First-principles data

| Compound | Symmetry | System | Functional | ΔE between dopant acceptor level E_A and nearest band edge [eV] |
|---|---|---|---|---|
| potassium sulfide (K2S) | Pnma | P replacing S (P_S) | derived from HSE06, and from the study of a defect (r²SCAN+rVV10, against HSE06's band edges) | 1.31 |
| BiSbO3 | P2_1/c | Sn replacing Sb (Sn_Sb) | derived from HSE06, and from the study of a defect (r²SCAN, against HSE06's band edges) | 1.47 |